Simulation summary

compound	symmetry	functional	mean atomic volume [Å^3/atom]
Ge3SiTe5	P2_1/c	r2SCAN	32